formula; symmetry; method; result
Y2AgAuS4; P-6m2; r2SCAN; "n (E ⊥ c) 2.223; index of refraction for c-polarized light 2.527"
Zn3MnTe4; P-43m; r2SCAN+rVV10; "upper limit of the phonon spectrum 213 cm⁻¹; highest zone-centre LO frequency 212 cm⁻¹; mean vibrational frequency 128 cm⁻¹; Debye temperature from the mean lattice vibrational frequency 245 K; largest frequency gap in the phonon band structure 23 cm⁻¹; ZPE 23.8 meV/atom"